Computed values

[r2SCAN+rVV10] Pbca Hf₀.₅Zr₀.₅O₂ (201), long axis a, with water at a chemical potential of -1.0 eV from a free molecule's energy at 0 K, lowest termination found (remark: this method missed its lab check): surface formation energy = 1.23 J m-2
[r2SCAN+rVV10] (11-20) surface of hexagonal (P-3m1) La2O3, with water at a chemical potential of -1.5 eV from a free molecule's energy at 0 K, lowest termination found (remark: this method missed its lab check): surface formation energy = 1.14 J m-2